We ran PBEsol on SrLaFe2O6 [#123] (spins alternating (001) planes) and found that its average volume per atom is 11.1 A^3/atom. We ran HSE06@PBE on a freestanding sheet of GeBi2Te4 (+0.8% uniaxial strain in its plane, at right angles to a shortest lattice vector) and found that its calculated band gap Eg is 1.35 eV. We ran PBE+D3(BJ) on Ga8TeSe7 [P3m1] (+1.5% uniaxial strain along [11-20]) and found that its a is 3.818 Å, its unit-cell parameter c is 31.87 Å, its crystal density is 5.065 g/cm³, its average nearest-neighbor distance ⟨dNN⟩ is 2.473 Å, its d_min(Te–first shell) is 2.611 Å and its distance from Te to its farthest first-shell neighbor is 2.617 Å. When PtPdSe2S2 [#2] (-1% uniaxial strain along [001]) is calculated with rev-vdW-DF2 (remark: doubtful: the gap is so narrow that the bands may be inverted), the conduction-band effective mass is 0.80 m0.